Q: What does SCAN+rVV10 give for Cl substituting for Se (next to 6 Pb) in PbSnSe2 (R-3m) (1 in 16) (remark: doubtful: it includes the strain energy of another functional's geometry)?
A: The substitutional energy is -0.34 eV.

Q: What does HSE06+D3(BJ) give for a nanosheet of monoclinic ZrTi2Sn2S10 (C2/m) (layer count 2)?
A: The computed energy band gap is 1.33 eV.